Simulation summary

When W4SeTe7 (Pm) (+1.12% shear strain between [001] and [010]) is calculated with LDA, the calculated bandgap energy is 0.00 eV. We ran LDA on rhombohedral N₂Nb₃ (R3̄m) and found that its calculated bandgap energy is 0.00 eV.